Within r2SCAN, a (100)-oriented surface of InGa₃N₄ (space group I4̄2m) (6.9 Å thick film) is found to have a γ_surf of 2.62 J m⁻².

Within PBEsol+DMFT, a neutral As-on-Fe antisite in Sr3Cu2Fe2As4 (space group P-3m1) (33-atom cell) is found to have a largest screened d-shell local moment in the paramagnetic phase of 2.408 μB and a maximum short-time (τ = 0) d-shell moment of 2.674 μB.

Ga-site Zn (Zn_Ga) in Ti₄GaC₂S (space group P6̄m2) (1 of 4 replaced) was studied in r2SCAN, where its energy of substitution equals 0.93 eV.

Pd-site Co (Co_Pd) (8-fold site) in Ti₃Pd₄ (space group R3̄) (1 of 16 replaced) was studied in r2SCAN, where its a-axis length equals 11.74 angstrom, its c-axis length equals 5.384 angstrom, its mean distance between the dopant and its 8 nearest neighbours equals 2.530 angstrom and its change in average atomic volume equals -1.435 %.

The (11-20) surface of SrAlSiH (space group P3m1) (12.6 Å film) was studied in HLE17, where its EA equals 3.71 eV.

Within HSE06, O-site H (H_O) (5-fold site) in orthorhombic perovskite CaTiO₃ (1 of 24 replaced) is found to have a computed maximum gap around the Fermi energy of 3.934 eV and a computed occupied-unoccupied gap of 0.000 eV. In experiments on undoped CaTiO3 (orthorhombic, Pnma), the band gap is 3.6 eV.

Within r2SCAN+rVV10, Te-site Bi (Bi_Te) (site 1 of 3) in Mg₂Cd₂SeTe₃ (space group R3m) (1 of 12 replaced) (remark: doubtful: the moment doesn't fit the electron count, so bands are partly filled on this k-mesh) is found to have a total spin magnetic moment of the cell of 0.778 μB and a maximum local spin moment of 0.231 μB.

La8Bi3Te4Se (space group R-3m) was studied in optB86b-vdW, where its DOS within ~0.4 eV of EF equals 0.605 states/eV per atom.

Within PET-OMat-S (machine-learned potential), a (110)-oriented surface of HfTiCu (space group I4mm) (8.6 Å thick film) is found to have a γ_surf of 1.79 J m⁻².

Neutral Hf on the Sn site (Hf_Sn) in HfZrSn₂S₈ (space group C2/m) (24-atom supercell, referenced to the pure elements) was studied in HSE06 (remark: doubtful: it includes the strain energy of another functional's geometry), where its formation enthalpy equals -4.15 eV.

Within PBEsol, a (101̄0)-oriented surface of La₃As₂S (space group P3̄m1) (11.1 Å thick film) is found to have a γ_surf of 1.62 J m⁻².

A (100)-oriented surface of CoPtNi₂ (space group I4̄m2) (7.2 Å thick film) was studied in PBEsol, where its magnetic moment equals 0.92 Bohr magnetons per atom.